Calculated properties

MFM capacitor at V = 0 (film: Pca21 HfO$_2$ (001), both electrodes: Ru (0001)), 8 cation planes thick, hcp Ru strained to fit the film, abrupt single-domain model, polarization counted from cubic fluorite; TASK on r2SCAN+rVV10 geometries (remark: the same calculation in r2SCAN+rVV10 missed its lab check; the electrode is strained by up to 6.4%; includes any change in the interface's bonding); change in electron barrier height on polarisation reversal (pointing away from the electrode minus towards it): -0.28 eV
SiH$_4$/GaN(10$\bar{1}$0)-(NH$_2$,H) with one NH$_2$ on every top Ga and one H on every top N, coverage 1.01 per nm², intact; r2SCAN+rVV10 (remark: not checked against measurements); E$_{ads}$ (negative for stable adsorption): -0.28 eV